Compound  Method  Valence offset (film less substrate) [eV]  Conduction offset (film less substrate) [eV]
RbBr(100)/CaMoO4(001)  r2SCAN+rVV10 with HSE06 band edges  1.19  1.73